Simulation summary

When the (100) surface of Hf4TiN5 (I4/m) (7.0 Å film) is calculated with MS1, the vacuum work function is 2.39 eV. We ran r2SCAN+SOC on YZr₄Ru₅ (110) (P4/mmm) (4.6 Å film) and found that its vacuum work function is 3.95 eV. We ran PBEsol on a (010)-oriented surface of InBi (indium bismuthide) (Pmmn) (11.3 Å film) and found that its vacuum work function is 4.09 eV. When Ag₄Al₇ (100) (C2/m) (9.1 Å film) is calculated with PBEsol, the vacuum work function is 3.97 eV.